MgScCu₂ in P6₃/mmc, no. 194, (10-10) face, 11.4 Å slab by r2SCAN → density of states within about 0.2 eV of the Fermi level 0.682 states/eV per atom
MgCu₂SiS₃Se in Cm, no. 8, Te dopant on a S site (Te_S) (site 2 of 2), substitution level 1/12 by r2SCAN → lattice constant a 7.792 Å, lattice constant b 7.790 Å, lattice constant c 6.495 Å, mean distance from the doped site to its 4 nearest neighbours 2.572 Å, change in volume per atom 2.604 %
Co₂Ag₅Al in P4mm, no. 99 by r2SCAN → density of states within about 0.4 eV of the Fermi level 0.499 states/eV per atom, spin polarisation near the Fermi level -41.17 %, largest spin moment on one atom 2.090 μB
VGe₂ in P6₂22, no. 180 by PBEsol → formation energy -0.27 eV per atom
Sr₃Ag₂ in R-3, no. 148, neutral vacancy on the Sr sublattice (V_Sr) (14-fold site), supercell size: 30 atoms by PBEsol → density of states within about 0.4 eV of the Fermi level 0.699 states/eV per atom
Hf₂Co₃NiSi₄ in P-4m2, no. 115, Ta dopant on a Hf site (Ta_Hf), substitution level 1/8 by PBEsol → density of states within about 0.4 eV of the Fermi level 0.579 states/eV per atom, spin polarisation near the Fermi level 0.72 %, largest spin moment on one atom 0.383 μB
Mn₃Co₂, (001)-oriented film, ~9 Å thick ({11-21} of the parent hexagonal lattice) by PBEsol (remark: doubtful) → density of states within about 0.2 eV of the Fermi level 1.346 states/eV per atom, spin polarisation near the Fermi level -5.37 %, largest spin moment on one atom 3.190 μB
LaAg₂Al₂ in Cmme, no. 67 by r2SCAN → density of states within about 0.4 eV of the Fermi level 0.548 states/eV per atom